Calculated properties

| Compound | Case | Theory | Remark | W 4f7/2 binding energy (referenced to the Fermi level, calibrated to one measured line) [eV] | Binding energy offset of the tungsten 4f7/2 photoemission peak from the substrate's own peak [eV] |
|---|---|---|---|---|---|
| W(110)-(2×1) with 0.5 ML of O in threefold hollow sites | surface W atom (bonded to 2 H, O and 10 W; 1.2 Å below the adsorbate-free surface's top heavy atom) beside the adsorbed product of the step H2 → H* + H* (H2 dissociates at a bond to H), coverage 0.88 × 10¹⁴ cm⁻² | PBEsol ΔSCF on r2SCAN+rVV10 geometries | its lab check passed, but had no case like this; the product may have lower forms | 31.59 | 0.20 |